Calculated properties

the gas-phase reaction Ru(dmbd)(CO)2 + C6H5OH → RuH(OC6H5)(dmbd)(CO)2, second reactant: a molecular model of a phenolic hydroxyl; surface modeled: an oxidised carbon mask, or a resist; dmbd: 2,3-dimethylbutadiene
functional: ωB97X-D3(BJ)
product H-O distance for the bond that was broken: 2.51 Å
H-O Mayer BO (cleaved bond, product): 0.00
product Ru-H bond length (bond formed by the reaction): 1.57 Å
Ru–H Mayer bond order in the product (new bond): 0.87
product Ru-O bond length (bond formed by the reaction): 2.07 Å
Ru–O Mayer bond order in the product (new bond): 0.47